DFT results

Mo3W3Si2 [R32] by AM05 => density of states within about 0.4 eV of the Fermi energy 0.451 states/eV per atom, Mo3Si–W3Si mixing energy (Pm-3n endmembers as reference) -3.809 meV atom⁻¹
orthorhombic ordered Zr0.5Ti0.5O2 [Pmc21] by TASK => photon energy at which the absorption coefficient reaches 10 μm⁻¹ 4.151 eV, reflectance at 589 nm 13.74 %, refractive index at 589 nm 2.178, extinction coefficient at 589 nm 0.000, refractive index at 193 nm 2.157, extinction coefficient at 193 nm 0.711 [lab value: Zr0.5Ti0.5O2 (Pbcn): refractive index 2.2 (film, at 500 nm)]
monoclinic Si2GeO6 [C2] by MACE-MPA-0 (machine-learned potential) => average volume per atom 13.6 A^3/atom
tetragonal Mg2SiTe4 [I-42m], neutral silicon-on-tellurium antisite, 56-atom cell by HISS => calculated widest band gap in the vicinity of the Fermi level 2.249 eV, calculated energy separation between the highest filled and lowest empty states 2.249 eV
orthorhombic Al3Au2PtZr2Hf [Amm2] by DFT-r2SCAN => a 4.100 Å, cell length b 11.66 Å, lattice constant c 6.796 Å, density 10.53 g/cc, avg. NN distance rNN 2.669 Å, mean Zr–neighbor distance (15 nearest neighbors) 3.165 Å
Cd2Zn6S5Te3 [P3m1], Cu substituting for Zn (site 5 of 6), 1 in 18 by BEEF-vdW (remark: doubtful) => total spin magnetic moment of the cell 0.223 μB, maximum spin magnetic moment on a single atom 0.037 μB
cubic Pd3Hf [Pm-3m], neutral palladium-on-hafnium antisite, 32-atom cell by rev-vdW-DF2 (remark: doubtful) => density of states within about 0.4 eV of the Fermi energy 0.343 states/eV per atom
hexagonal SnTi4SiN2 [P-6m2], oxygen at the nitrogen position, 1 in 8 by DFT-r2SCAN (remark: doubtful) => substitutional energy -1.05 eV
Y4RuCu2Zn [R-3m], (11-20) surface, 7.3 Å film by DFT-r2SCAN => density of states within about 0.2 eV of the Fermi energy 0.746 states/eV per atom
Au5La4Ca, (110)-cut slab, about 10 Å thick ({110} on the underlying cubic axes), with Y for the outermost Ca by DFT-PBEsol => density of states within about 0.2 eV of the Fermi energy 0.879 states/eV per atom
cubic Mo3As [Pm-3n] by SevenNet-0 (machine-learned potential) => bulk modulus K 223 GPa
okayamalite (Ca2B2SiO7), bismuth at the calcium position, 1 in 8 by AM05 => total spin magnetic moment of the cell 0.999 μB, maximum spin magnetic moment on a single atom 0.397 μB